First-principles data

With r2SCAN, we obtain for tetragonal LaPdPtSb₂ [P4/nmm, tetragonal] a quadrupole coupling size (Pd) of 25.7 MHz and a highest NQR line (Pd) of 7.70 MHz. With r2SCAN, we obtain for orthorhombic FePd [Pmma, orthorhombic] a states at the Fermi level per eV per atom of its element (Fe 3d) of 0.78 and a states at the Fermi level per eV per atom of its element (Pd 4d) of 0.18. Calculations on AgInBi [Immm] with r²SCAN+rVV10 yield a states at the Fermi level per eV per atom of its element (Ag 4d) of 0.063, a states at the Fermi level per eV per atom of its element (In 5s) of 0.18, a states at the Fermi level per eV per atom of its element (In 5p) of 0.25, a states at the Fermi level per eV per atom of its element (Bi 6s) of 0.028 and a states at the Fermi level per eV per atom of its element (Bi 6p) of 0.62. With r2SCAN, we obtain for Mg7Au2Sn [I4/mmm] an elastic constant (C11) of 96.8 GPa, an elastic constant (C12) of 28.5 GPa, an elastic constant (C13) of 43.3 GPa, an elastic constant (C33) of 85.2 GPa, an elastic constant (C44) of 34.1 GPa and an elastic constant (C66) of 26.1 GPa. With r2SCAN, we obtain for monoclinic Ba₂Ti₃O₈ [C2/m, monoclinic] an electrons per atom (filled shells, Ba 5p) of 5.9, a band centre from the valence band top (filled shells, Ba 5p) of -10.29 eV, an electrons per atom (filled shells, Ti 3d) of 2.0, a band centre from the valence band top (filled shells, Ti 3d) of -2.92 eV, an electrons per atom (filled shells, O 2p) of 5.0 and a band centre from the valence band top (filled shells, O 2p) of -2.02 eV. Calculations on tetragonal V₃Mn₂Rh [P4/mmm, tetragonal] with r2SCAN yield a plasma frequency of 4.36 eV, a rms Fermi velocity of 4.06 ×10⁵ m/s, a resistivity times mean free path of 12.0 ×10⁻¹⁶ Ω m², a lowest plasma frequency of 4.20 eV, a highest plasma frequency of 4.66 eV and a resistivity times mean free path along best axis of 11.8 ×10⁻¹⁶ Ω m². With r2SCAN, we obtain for orthorhombic SrRhCu₃ [Cmcm, orthorhombic] an energy of formation of -0.02 eV per atom. With r²SCAN+U, we obtain for tetragonal CaZnNiF₆ [P4₂nm, tetragonal] a hole mass (in the ab plane) of 32 m_e and a hole mass (along c) of 23 m_e. With r2SCAN, we obtain for cubic HfRhPtZn [F4̄3m, cubic] a reflectance (450 nm) of 42 %, a reflectance (550 nm) of 33 %, a reflectance (633 nm) of 46 % and a reflectance (650 nm) of 49 %. Calculations on rhombohedral Pu₇AsCl₁₂ [R3̄, rhombohedral] with r²SCAN+U yield a states at the Fermi level per eV per atom of its element (Pu 6d) of 0.074, a states at the Fermi level per eV per atom of its element (Pu 5f) of 0.92, a states at the Fermi level per eV per atom of its element (As 4s) of 0.001, a states at the Fermi level per eV per atom of its element (As 4p) of 0.071 and a states at the Fermi level per eV per atom of its element (Cl 3p) of 0.016. Calculations on orthorhombic CoNi₂Pt₆ [Fmmm, orthorhombic] with r2SCAN yield a plasma frequency of 6.61 eV, a rms Fermi velocity of 5.43 ×10⁵ m/s, a resistivity times mean free path of 7.40 ×10⁻¹⁶ Ω m², a lowest plasma frequency of 5.88 eV, a highest plasma frequency of 6.99 eV and a resistivity times mean free path along best axis of 6.64 ×10⁻¹⁶ Ω m². Calculations on orthorhombic AgRhF₇ [Pnma, orthorhombic] with r2SCAN yield a hole mass (along a) of 3.0 m_e, a hole mass (along c) of 3.2 m_e and a hole mass (along b) of 7.9 m_e. With r²SCAN+rVV10, we obtain for monoclinic NaMgAuTe₂ [P2/c, monoclinic] a field gradient Vzz (Na) of -0.39 ×10²¹ V/m², a field gradient's asymmetry (Na) of 0.77, a quadrupole coupling size (Na) of 0.980 MHz, a highest NQR line (Na) of 0.537 MHz, a field gradient Vzz (Mg) of 1.45 ×10²¹ V/m² and a field gradient's asymmetry (Mg) of 0.46. With r²SCAN+rVV10, we obtain for orthorhombic ordered Ga₀.₅Al₀.₅Te [Pnma, orthorhombic] a bulk over shear modulus of 1.50, a longitudinal sound speed of 3.30 km/s, a transverse sound speed of 1.96 km/s, a mean sound speed of 2.17 km/s, a Debye temperature of 209 K and a minimum lattice thermal conductivity of 0.42 W/(m K). Calculations on cubic TiMn₃Co₄ [Im3̄m, cubic] with r2SCAN yield a field gradient Vzz (Ti) of 0.00 ×10²¹ V/m², a field gradient Vzz (Mn) of 0.96 ×10²¹ V/m², a field gradient's asymmetry (Mn) of 0.00, a quadrupole coupling size (Mn) of 7.68 MHz, a highest NQR line (Mn) of 2.30 MHz and a field gradient Vzz (Co) of 3.47 ×10²¹ V/m². With r2SCAN, we obtain for tetragonal Y₄RuZn₃ [P4/mmm, tetragonal] a mean Bader charge (Y) of 1.50 e, a mean Bader charge (Ru) of -1.88 e and a mean Bader charge (Zn) of -1.37 e.